With HSE06 ΔSCF on r²SCAN+rVV10 geometries, we obtain for a surface Al atom (bonded to 3 N, and to Si of the adsorbate; 0.1 Å above the adsorbate-free surface's top heavy atom) beside the adsorbed product of the step Si2Cl6 → SiCl3* + SiCl3* (SiCl3 = trichlorosilyl) on clean (10$\bar{1}$0) surface of AlN (coverage 1.08 per nm²) (remark: its lab check passed, but had no case like this; the product may have lower forms) an Al 2p3/2 binding energy shift relative to the substrate peak of 1.34 eV.